First-principles data

DD-RSH-CAM run on alpha-MoTe2, gold substituting for molybdenum (remark: this charge state isn't settled) finished: d_min(Au–Te), q = +1 = 2.66 Å, off-center distance of the Au dopant, charge state +1 = 0.66 Å, d_min(Au–Te), q = 0 = 2.66 Å, off-center distance of the Au dopant, charge state 0 = 0.68 Å, d_min(Au–Te), q = -1 = 2.65 Å, off-center distance of the Au dopant, charge state -1 = 0.73 Å